Q: What does r2SCAN give for zeta-CoZn13(001) (terminated by half a plane of Zn, with Zn and 2 Zn beneath)?
A: The WF is 4.22 eV.

Task: estimate the r2SCAN+rVV10 result for NiPtF2(0001) (R-3m) (F-terminated, with Ni beneath).
Answer: WF 6.54 eV

Q: What does r2SCAN give for LaCuSi(0001) (P63/mmc) (La-terminated, with CuSi beneath)?
A: The WF is 3.24 eV.

Q: What does r2SCAN give for the (001) surface of Nb4NiP (P4/mcc) (ending in NiP over 4 Nb)?
A: The WF is 4.36 eV.

Task: estimate the r2SCAN result for the (11-20) surface of Ti6Sn2P (P-62m) (ending in 2 Ti over Sn2P).
Answer: WF 3.69 eV

Task: estimate the r2SCAN result for gamma′-Ni3Al(110) (terminated by 2 Ni, with NiAl beneath).
Answer: WF 4.32 eV

Task: estimate the r2SCAN result for TbAl4(011) (Imma) (terminated by half a plane of Al, with Tb beneath).
Answer: WF 3.20 eV

Q: What does r2SCAN give for BaSn3(10-11) (P63/mmc) (terminated by 2 Sn, with Ba beneath)?
A: The WF is 3.72 eV.

Task: estimate the r2SCAN result for the (0001) surface of Nb10Si7 (P-31m) (ending in half a plane of Nb over 3 Nb).
Answer: WF 3.51 eV

Task: estimate the r2SCAN result for La10Si8O3(0001) (P6/mmm) (La7O3-terminated, with La3Si8 beneath).
Answer: WF 2.81 eV

Task: estimate the r2SCAN result for MgMnPd6(114) (I4mm) (MgMnPd6-terminated, with MgMnPd6 beneath).
Answer: WF 4.67 eV

Task: estimate the r2SCAN result for YSc4Zn5(001) (P4/mmm) (Y-terminated, with Zn beneath).
Answer: WF 3.33 eV

Task: estimate the r2SCAN result for Co3Ge2(01-12) (R-3m) (Co-terminated, with Ge beneath).
Answer: WF 4.63 eV

Task: estimate the r2SCAN+rVV10 result for rock-salt LaAs(111) (terminated by half a plane of As, with La beneath).
Answer: WF 4.91 eV

Task: estimate the r2SCAN result for Cu3Al(100) (P4/mmm) (terminated by 2 Cu, with CuAl beneath).
Answer: WF 4.38 eV

Task: estimate the r2SCAN result for Sr2CoZnN(110) (P4/mmm) (terminated by half a plane of Sr, with CoZnN beneath).
Answer: WF 2.50 eV

Task: estimate the r2SCAN result for Ta5Al3C(0001) (P63/mcm) (terminated by half a plane of Ta2C, with Ta3Al3 beneath).
Answer: WF 3.66 eV

Q: What does r2SCAN give for Sr7In3O2(110) (Cmmm) (In-terminated, with Sr beneath)?
A: The WF is 2.79 eV.

Q: What does r2SCAN give for La2CP(100) (P1) (La-terminated, with P and La beneath)?
A: The WF is 2.18 eV.

Q: What does r2SCAN give for Hf3TaN(100) (Pm-3m) (HfTa-terminated, with Hf2N beneath)?
A: The WF is 4.17 eV.

Task: estimate the r2SCAN result for the (110) surface of Th2Au (I4/mcm) (ending in half a plane of Th over 2 Th).
Answer: WF 3.08 eV

Task: estimate the r2SCAN result for the (112) surface of gamma''-NbNi3 (I4/mmm) (ending in NbNi3 over NbNi3).
Answer: WF 4.80 eV

Task: estimate the r2SCAN result for the (10-11) surface of WCo3 (P-6m2) (ending in Co over Co and W).
Answer: WF 4.78 eV

Task: estimate the r2SCAN result for Li2PtIn(111) (F-43m) (terminated by half a plane of Li, with In beneath).
Answer: WF 3.50 eV